Calculations on HCOO adsorbed on Ru(0001) precovered with 1.9 (Cp) per nm² (1.59 nm² cell) with optB88-vdW//rev-vdW-DF2 (remark: the same calculation in rev-vdW-DF2 missed its lab check on clean surfaces; the clean surface's cell may differ in width) yield a change in adsorption energy from the clean surface (positive if weaker) of -0.25 eV.